crystal & space group & case & experiment & method & remark & electron effective mass m* [m_e] \\
\hline
Zn4O3S & I-42m & +0.8% uniaxial strain along [110] & - & HSE06 & - & 0.21 \\
21R-SiC & - & - & SiC (α, P63mc): electron mass = 0.6 m_e (averaged effective mass) & r2SCAN & - & 0.49 \\
Sr3PbO4 & Pm-3m & - & - & r2SCAN & - & 0.35 \\
C6H22N2O6P2 & P21/c & - & - & r²SCAN+rVV10 & - & 1.64 \\
Al4CaBaSe4Te4 & C222 & +1.5% uniaxial strain along [010] & - & EV93 & - & 0.48 \\
C16H10ZnN4S4 & C2 & +2% biaxial strain in the (010) plane, other dimensions held & - & HSE06+D3(BJ) & doubtful & 2.59 \\
Mg2SnO4 & C2/m & - & - & LDA & - & 0.29 \\
Si2PN3 & P21 & - & - & PBEsol & - & 0.52 \\